DFT results

| Compound | System | Method | Remark | Result | measured |
|---|---|---|---|---|---|
| polar o-phase (Pca21) HfO$_{2}$ (001) film with 2 layers of metal ions and vacuum on both sides | polar c axis, 1 F⁻ adsorbed on the positive surface and 1 O replaced by F on the negative surface per 26 Å² cell, faces labeled by the as-cut polarization | r²SCAN+rVV10 | not checked against measurements; the film left that phase as it relaxed, and what it became depends on the search; the k-mesh can miss a band edge | ionisation energy E$_{I}$ on the P+ side 8.93 eV; ionisation energy at the polarisation's negative face 7.94 eV; electron affinity of the positive polar surface 4.44 eV; electron affinity (negative polarization face) 3.45 eV; calculated band gap E$_{g}$ (counting any surface states) 4.49 eV | - |
| amorphous indium gallium zinc oxide with an atomic ratio of In:Ga:Zn = 5:1:6 | In atom (bonded to 5 O and 1 H; to 6 O without the defect; 2.25 Å from the defect) at an O vacancy holding one H (charge +1; as H on metal; the missing O was bonded to 4 In; nearest metals In at 1.9 Å, In at 2.3 Å, In at 2.3 Å, In at 2.4 Å and In at 3.8 Å) | HSE06 on r²SCAN geometries | such values missed their lab check, which had only other elements; a learned potential made the glass | quadrupole coupling constant C_Q of ¹¹⁵In -371 MHz | - |
| gaseous TeO(OH)2 | name: dihydroxooxotellurium | B2GP-PLYP-D3(BJ)//ωB97X-D3(BJ) | not checked against measurements | vertical ionization energy 10.59 eV; adiabatic IP 10.10 eV; adiabatic electron affinity E$_{ea}$ 1.16 eV; anion VDE 2.60 eV | - |
| 3C-SiC | substitutional Al on the Si site (AlSi) | r²SCAN with HSE06 band edges + a hydrogenic model with r²SCAN's band mass | this method missed its lab check | E(0/-) - E$_{VBM}$ 0.18 eV; E$_{CBM}$ - E(0/-) 2.05 eV | SiC (3C, F-43m): defect level above the valence band = 200 meV (for Al, acceptor, approximate value, Hall effect), defect level above the valence band = 0.269 eV (for Al, acceptor) |